Simulation summary

AlBN$_{2}$ (space group P3m1), Pb at the Al position, 1 in 9 by DFT (PBE) -> net spin magnetisation per cell 1 μ_B, highest spin moment of any atom 0.258 μ_B
GaAl$_{4}$P$_{5}$ (space group Cm), neutral vacant P site (site 2 of 5), 30-atom cell by DFT (PBEsol) -> net spin magnetisation per cell 0.987 μ_B, highest spin moment of any atom 0.146 μ_B
beta-Si$_{3}$N$_{4}$, neutral vacant N site (site 1 of 2), 28-atom cell by DFT (LDA) -> net spin magnetisation per cell 1 μ_B, highest spin moment of any atom 0.259 μ_B
Ta2O5 (space group Pmmn), Cl substituting for O (site 3 of 3), 10% Cl by DFT (PBEsol) (remark: doubtful: the moment doesn't fit the electron count, so bands are partly filled on this k-mesh) -> net spin magnetisation per cell 0.589 μ_B, highest spin moment of any atom 0.100 μ_B
B2Al3P4As (space group R3m), Ge substituting for P (site 2 of 4), 1 in 16 by r²SCAN+D3(BJ) (remark: doubtful: the moment doesn't fit the electron count, so bands are partly filled on this k-mesh) -> net spin magnetisation per cell 0.517 μ_B, highest spin moment of any atom 0.030 μ_B
Ge3SiO8 (space group C2), Bi substituting for Ge (site 2 of 2), 16.7% Bi by RPBE -> net spin magnetisation per cell 1 μ_B, highest spin moment of any atom 0.255 μ_B
malayaite (CaSnSiO$_{5}$), Ga at the Si position, 1 in 4 by WC -> net spin magnetisation per cell 1 μ_B, highest spin moment of any atom 0.216 μ_B
HfZr$_{3}$O$_{8}$ (space group Immm), vanadium at the Zr position (site 1 of 2), 1 in 6 by vdW-DF-cx -> net spin magnetisation per cell 1 μ_B, highest spin moment of any atom 0.988 μ_B
HgZn$_{5}$SeTe$_{5}$ (space group P3m1), Li at the Zn position (site 2 of 5), 1 in 15 by DFT (PBEsol) (remark: doubtful) -> net spin magnetisation per cell 0.285 μ_B, highest spin moment of any atom 0.033 μ_B
ScTaO$_{4}$ (space group Pc), neutral vacant Ta site, 24-atom cell by SCAN -> net spin magnetisation per cell 3 μ_B, highest spin moment of any atom 0.800 μ_B
InGa$_{4}$AlN$_{6}$ (space group P3m1), neutral vacant N site (site 4 of 6), 36-atom cell by DFT (PBE) (remark: doubtful) -> net spin magnetisation per cell 0.123 μ_B, highest spin moment of any atom 0.038 μ_B
Mg$_{5}$ZnO$_{6}$ (space group Cmmm), Au at the Mg position (site 3 of 3), 1 in 20 by PW91 -> net spin magnetisation per cell 1 μ_B, highest spin moment of any atom 0.471 μ_B
Sc2GaAlO6 (space group R3), Sn substituting for Ga, 1 in 4 by DFT (r2SCAN) -> net spin magnetisation per cell 1 μ_B, highest spin moment of any atom 0.156 μ_B
Zn2SeTe (space group R3m), Bi substituting for Se, 14.3% Bi by DFT (PBEsol) (remark: doubtful: the moment doesn't fit the electron count, so bands are partly filled on this k-mesh) -> net spin magnetisation per cell 0.778 μ_B, highest spin moment of any atom 0.119 μ_B
MnZnAl$_{4}$Te$_{8}$ (space group P1), neutral Li in an interstitial position, 28-atom cell by DFT (r2SCAN) -> net spin magnetisation per cell 9 μ_B, highest spin moment of any atom 4.101 μ_B
HfTi$_{3}$O$_{8}$ (space group C222), neutral vacant O site (site 2 of 3), 36-atom cell by optB88-vdW (remark: doubtful) -> net spin magnetisation per cell 0.104 μ_B, highest spin moment of any atom 0.026 μ_B
Ge$_{2}$SiN$_{4}$ (space group Cc), neutral vacant N site (site 4 of 4), 28-atom cell by DFT (PBEsol) (remark: doubtful: the cell isn't fully relaxed) -> net spin magnetisation per cell 0.470 μ_B, highest spin moment of any atom 0.039 μ_B
Cr2O3 (space group R-3c), neutral O interstitial, 40-atom cell by PW91 -> net spin magnetisation per cell 0.000 μ_B, highest spin moment of any atom 2.589 μ_B
Sn2PtS4Se2, P substituting for Se in a sheet, 1 in 6 by RPBE -> net spin magnetisation per cell 1 μ_B, highest spin moment of any atom 0.503 μ_B
MgZnGe$_{2}$Sb$_{4}$ (space group I$\bar{4}$), neutral vacant Ge site (site 2 of 2), 32-atom cell by HSEsol (remark: doubtful) -> net spin magnetisation per cell 0.000 μ_B
Sb$_{2}$Se$_{3}$, Ge at the Sb position (6-fold site) in a sheet, 12.5% Ge by DFT (PBE) (remark: doubtful) -> net spin magnetisation per cell 0.333 μ_B, highest spin moment of any atom 0.056 μ_B
Al4PAs3 (space group Cm), neutral As vacancy (site 4 of 4), 32-atom cell by revPBE+D3(BJ) (remark: doubtful) -> net spin magnetisation per cell 0.333 μ_B, highest spin moment of any atom 0.031 μ_B
KI (space group Fm-3m), Te substituting for I, 1 in 16 by vdW-DF-C09 -> net spin magnetisation per cell 1 μ_B, highest spin moment of any atom 0.798 μ_B
Bi$_{3}$SbSe$_{3}$Te$_{3}$, neutral vacant Te site (next to 4 Bi and 2 Sb) in a sheet, 20-atom cell by DFT (PBEsol) (remark: doubtful) -> net spin magnetisation per cell 0.216 μ_B, highest spin moment of any atom 0.034 μ_B
Hf$_{3}$ZrO$_{8}$ (space group Pmm2), Y at the Hf position (site 1 of 2), 1 in 6 by DFT (LDA) (remark: doubtful) -> net spin magnetisation per cell 0.276 μ_B, highest spin moment of any atom 0.032 μ_B
ScInSi2O7 (space group C2), N substituting for O (site 3 of 4), 14.3% N by DFT (PBE) -> net spin magnetisation per cell 1 μ_B, highest spin moment of any atom 0.475 μ_B
Ga$_{3}$AlN$_{4}$ (space group P3m1), neutral Al self-interstitial, 32-atom cell by DFT (PBEsol) (remark: doubtful) -> net spin magnetisation per cell 0.072 μ_B, highest spin moment of any atom 0.002 μ_B
SnOS (space group P213), N substituting for O, 1 in 16 by DFT (PBE) -> net spin magnetisation per cell 1.05 μ_B, highest spin moment of any atom 0.547 μ_B
InGaAl4N6 (space group #8), carbon substitutional on nitrogen (C_N) (site 1 of 6), 1-in-24 replacement by DFT (r2SCAN) -> net spin magnetisation per cell 1 μ_B, highest spin moment of any atom 0.380 μ_B
BiSb$_{3}$Se$_{3}$Te$_{3}$ (space group Cm), P at the Se position (next to 3 Bi and 3 Sb), 1 in 9 by PBE+D3 (remark: doubtful) -> net spin magnetisation per cell 0.004 μ_B, highest spin moment of any atom 0.001 μ_B
Co$_{3}$Al$_{2}$GeO$_{8}$ (space group Imm2), neutral vacant O site (next to 2 Al and 2 Co), 28-atom cell by DFT (PBEsol) -> net spin magnetisation per cell 2.008 μ_B, highest spin moment of any atom 2.163 μ_B
AlB$_{6}$N$_{7}$ (space group R3), C at the N position (site 2 of 3), 1 in 28 by rVV10 -> net spin magnetisation per cell 1 μ_B, highest spin moment of any atom 0.243 μ_B